Formula; Space group; Method; Mean electron effective mass [m_e]
tetragonal Cs10O3Br4; I4/mmm; r2SCAN+rVV10; 0.43